Calculated properties

crystal & symmetry & functional & formation energy [eV/atom] \\
\hline
Zr2GaN & P63/mmc & r2SCAN & -1.3 \\